Calculated properties

At the hybrid DFT (HSE06) level, a vacant O site adjacent to Al at the Ti position (VO–AlTi) in tetragonal SrTiO3 (charge +2, spin 1/2, on the O site with 4 Sr and 2 Ti at a mean 2.49 Å, about C1 symmetry, nucleus: Sr with 11 O at 2.63 to 2.88 Å, 2.78 Å from the atom with the most spin, mean of 2 alike) (remark: some of the distortion may be the host's own) shows a ⁸⁷Sr quadrupolar coupling constant CQ of 17.3 MHz, an asymmetry parameter η of 0.84, a Voronoi atomic spin population ρ of 0.000 electrons and a net s-electron spin within the atom's projector augmented-wave sphere of -0.001 electrons.